{"formula": "InGaAlP3", "sg": "Imm2", "case": "+1.5% isotropic strain within the (001) plane", "xc": "PBE+D3(BJ)", "hole mass (harmonic mean over directions) [m_e]": 0.231}
{"formula": "ordered Si0.5Ge0.5", "sg": "R-3m", "case": "ε_[11-20] = +1%, uniaxial", "xc": "GFN1-xTB (tight binding)", "lowest optical phonon at the zone centre (negative if imaginary) [cm⁻¹]": 69.41}
{"formula": "ordered Na0.5Li0.5Ta0.5Nb0.5O3", "sg": "R3", "case": "-3% isotropic strain within the (11-20) plane", "xc": "HSE06@PBE", "theoretical band gap [eV]": 5.04}
{"formula": "Ga7AlAs8", "sg": "P3m1", "xc": "PET-OMat-S (machine-learned potential)", "volume [Å³ per atom]": 23.8}
{"formula": "SnMoO5", "sg": "P21/m", "case": "+1.6% isotropic strain within the (001) plane", "xc": "rev-vdW-DF2", "remark": "doubtful: the k-points may have missed a band edge, or a crossing of bands", "mean electron effective mass [electron masses]": 2.73}
{"formula": "TiSi5N8", "sg": "F-43m", "xc": "PET-OMAD-S (machine-learned potential)", "formation energy [eV per atom]": -1.14}
{"formula": "Cs2KInI6", "sg": "Fm-3m", "xc": "GLLB-SC", "remark": "doubtful", "hole mass (harmonic mean over directions) [m_e]": 1.344}
{"formula": "barium calcium tungsten oxide (Ba2CaWO6)", "sg": "I4/m", "xc": "PBE", "lowest optical phonon at the zone centre (negative if imaginary) [cm⁻¹]": 23.37, "mean electronic relative permittivity": 4.472, "long-wavelength refractive index (mean over directions)": 2.115, "birefringence (extraordinary less ordinary index)": 0.016}
{"formula": "Cd3Be3SSe5", "sg": "P3m1", "xc": "PBEsol", "mean electron effective mass [electron masses]": 0.15}
{"formula": "Rb2TeCl3I3", "sg": "R3m", "xc": "PET-OMat-S (machine-learned potential)", "formation energy [eV per atom]": -1.17}
{"formula": "MnAlPb", "sg": "P4/nmm", "xc": "SevenNet-l3i5 (machine-learned potential)", "bulk modulus [GPa]": 38}
{"formula": "WVO4", "sg": "Cmmm", "case": "magnetic ordering: ferromagnetic", "xc": "LDA+U", "theoretical band gap [eV]": 0.00}
{"formula": "NbCoNiSi2", "sg": "I-4m2", "xc": "PBE", "remark": "doubtful: it includes the strain energy of another functional's geometry", "formation energy [eV per atom]": -0.52}
{"formula": "B20 AlPt", "sg": "P213", "xc": "PBEsol", "volume [Å³ per atom]": 14.4}
{"formula": "Bi2ZrWO8", "sg": "C2", "case": "+2.4% (010) biaxial strain, out-of-plane dimension fixed", "xc": "MACE-MPA-0 (machine-learned potential)", "energy relative to the unstrained cell [meV/atom]": 13.29, "mean in-plane stress, positive in tension [GPa]": 5.933}
{"formula": "Tl2Ga2SSe3", "sg": "P3m1", "xc": "rev-vdW-DF2", "remark": "doubtful: it includes the strain energy of another functional's geometry", "formation energy [eV per atom]": -0.34}